First-principles data

When Cr₄GaTlC₂ (No. 187) is calculated with RPBE, the density of states within about 0.2 eV of the Fermi level is 0.999 states/eV per atom. When HgSnS₂ (No. 187) is calculated with r²SCAN+rVV10, the density of states within about 0.2 eV of the Fermi level is 0.178 states/eV per atom. We ran r2SCAN meta-GGA on ordered Hg₀.₅Zn₀.₅Se (No. 186) and found that its elastic constant C33 is 102.9 GPa, its elastic constant C44 is 17.63 GPa, its Poisson's ratio (Hill average) is 0.343, its longitudinal speed of sound in a polycrystal is 3.474 km/s, its transverse speed of sound in a polycrystal is 1.699 km/s and its elastic Debye temperature is 191.9 K. When wurtzite magnesium telluride (+1.6% biaxial strain in the (11-20) plane) is calculated with RPBE, the calculated band gap is 2.37 eV. Experimentally, unstrained MgTe (β, wurtzite, P63mc) has a band gap of 3.49 eV (direct). We ran GLLB-SC on a two-dimensional (2D) nanosheet of ordered Hf₀.₅Zr₀.₅S₂ (+2.4% uniaxial strain along a shortest lattice vector) and found that its hole mass (harmonic mean over directions) is 0.302 m_e. We ran r2SCAN meta-GGA on TaWMo2S8 (P3m1) (remark: doubtful: it includes the strain energy of another functional's geometry) and found that its formation energy is -1.03 eV per atom. When MoSn₂ (No. 180) (-0.8% biaxial strain in the (0001) plane) is calculated with HSE06 hybrid DFT, the calculated band gap is 0.73 eV. We ran SevenNet-l3i5 (machine-learned potential) on HfGeO₄ (hafnium germanate) (No. 115) and found that its lowest optical phonon at the zone centre (negative if imaginary) is -76.15 cm⁻¹. We ran PBE0@PBE on BeZnO₂ (No. 156) (-0.5% uniaxial strain along [1-100]) and found that its calculated smallest direct gap is 4.688 eV. When ordered Ta₀.₂₅Nb₀.₇₅N (No. 156) (at 9 GPa) is calculated with PW91, the density of states within about 0.2 eV of the Fermi level is 0.519 states/eV per atom. We ran DFT (PBE) on EuGe2-type CaSi2 (P-3m1) and found that its formation energy is -0.37 eV per atom. In experiments on CaSi2 (R-3m), the formation enthalpy is -151 kJ/mol. We ran vdW-DF-cx on TiMoSeTe₃ (No. 156) (-1.5% uniaxial strain along [11-20]) and found that its density of states within about 0.2 eV of the Fermi level is 0.337 states/eV per atom.